Calculated properties

r2SCAN+U+rVV10 gives triclinic VO(SeO3)·H2O (P-1) a formation energy of -1.46 eV/atom. r²SCAN predicts that rhombohedral NaLi2InCl6 (sodium lithium indium chloride) (R3) has a formation energy of -1.80 eV/atom. r2SCAN+rVV10 gives monoclinic LiS6Sb2U (P21/c) a formation energy of -0.89 eV/atom. r²SCAN predicts that monoclinic K2Li2US4 (potassium lithium uranium sulfide) (C2/m) has a formation energy of -1.68 eV/atom. r²SCAN predicts that hP16-B3W (P63/mmc) has a formation energy of -0.30 eV/atom. r2SCAN+U predicts that triclinic ClCuNbO3 (P-1) has a formation energy of -2.02 eV/atom. r²SCAN gives La5PtIn2 (Pbam) a formation energy of -0.68 eV/atom. r²SCAN gives rhombohedral Cs2URu3O12 (cesium uranium ruthenium oxide) (R-3m) a formation energy of -1.75 eV/atom. r2SCAN+rVV10 predicts that YB (R-3m) has a formation energy of -0.43 eV/atom. r2SCAN+U gives trigonal Ac3CoMn2O9 (actinium cobalt manganese oxide) (P-3m1) a formation energy of -2.89 eV/atom. r²SCAN gives tetragonal intermetallic Fe3Ni (I4/mmm) a formation energy of -0.01 eV/atom. r²SCAN gives tetragonal intermetallic Zr5Co2Pt (I4/mcm) a formation energy of -0.41 eV/atom. r2SCAN+U gives triclinic V2O3 (vanadium oxide) (P1) a formation energy of -2.46 eV/atom. As measured, V2O3 (hexagonal, R-3c) has a formation enthalpy of -1218.8 kJ/mol (298 K). r2SCAN+rVV10 predicts that monoclinic BaGeLi2S3Te (Cm) has a formation energy of -1.33 eV/atom. r²SCAN predicts that tetragonal B2CHoNi2 (I4/mmm) has a formation energy of -0.58 eV/atom. r²SCAN predicts that orthorhombic intermetallic CaPd2Bi (Pmmn) has a formation energy of -0.64 eV/atom.